When hexagonal Ra2SrHf3O9 (P6_3/mmc, #194) is calculated with r2SCAN, of the electrons alone, at long wavelengths, the refractive index is 2.031 and the optical birefringence is 0.008.
When tetragonal Li2HgGeTe4 (I-42m, #121) is calculated with r2SCAN+rVV10, the total magnetic moment per atom is 0.00 μB/atom.
We ran r2SCAN on tetragonal AcZnPO (P4/nmm, #129) and found that its calculated density is 7.24 g/cm^3, its formation energy ΔEcp relative to the most competing phases is -126 meV/atom and its E_coh is 4.87 eV per atom.
We ran r2SCAN on Ag2TaVO6 (Pmc21) and found that its ε(0) is 34.4.
When monoclinic RbNbOCl4 (C2, #5) is calculated with derived from a calculation of effective masses (r2SCAN on HSE06+D3's structure, without spin-orbit coupling), the r2SCAN mean in-plane electron effective mass me* is 1.94 m_e.
We ran r2SCAN on cubic perovskite CsHgF3 and found that its calculated density is 6.72 g/cm^3, its formation energy ΔEcp relative to the most competing phases is -15 meV/atom and its E_coh is 2.96 eV per atom.
We ran r2SCAN on MgHgCd (Amm2) and found that its α_sol (flat surface) is 14 %, its localised surface plasmon Q factor (−ε1/ε2) for 300 nm light is 3.82, its reflectance at 300 nm is 85 %, its daylight transmittance at a film thickness of 10 nm is 17 %, its reflectance difference between polarizations at 300 nm is 1 points and its ratio of the second-largest to the largest principal plasma energy is 0.91.
We ran r2SCAN on orthorhombic Ca5In2Sb6 (Pbam, #55) and found that its ion-clamped dielectric constant is 12.72, its lowest Γ-point optical vibrational wavenumber is 32 cm-1 and its highest optical phonon frequency for q → 0 including the nonanalytic term is 216 cm-1.